Crystal & Symmetry & Method & Result \\
\hline
ScAu4In & C2/m & r2SCAN meta-GGA & resistivity times mean free path along worst axis 17.1 ×10⁻¹⁶ Ω m² \\
RaBiPtO$_6$ & No. 149 & r2SCAN shifted to the HSE06 gap & calculated onset above band gap 0.15 eV; onset of direct absorption at 10 per μm 1.40 eV; efficiency of an ideal solar cell 0.5 μm thick by direct absorption 28.7 % \\
Rh$_2$ZnSi & No. 123 & r2SCAN meta-GGA & mean Bader basin volume (Rh) 15.9 Å³; mean Bader basin volume (Zn) 11.2 Å³; mean Bader basin volume (Si) 8.8 Å³ \\
MgNi$_2$IrB & No. 123 & r2SCAN meta-GGA & shear modulus 92.6 GPa; Young's modulus 239 GPa; Poisson ratio 0.29; density 9.51 g/cm³; hydrostatic bulk modulus 187 GPa; universal anisotropy index 1.1 \\
NiZrSnS$_3$ & No. 63 & r2SCAN+rVV10 & states at Fermi level with spin-orbit coupling 0.06 per eV per atom \\
Zr$_6$PdIn & No. 139 & r2SCAN meta-GGA & resistivity times mean free path along worst axis 37.8 ×10⁻¹⁶ Ω m² \\
Na$_6$FeBr$_6$Cl$_2$ & No. 225 & r2SCAN+U+rVV10 & nearest neighbours (Fe–Br) 2.67 Å; nearest neighbours (Na–Cl) 2.88 Å \\
DyHoTm$_2$N$_4$ & No. 10 & r2SCAN meta-GGA & nearest neighbours (Tm–N) 2.40 Å; nearest neighbours (Ho–N) 2.42 Å; nearest neighbours (Dy–N) 2.43 Å \\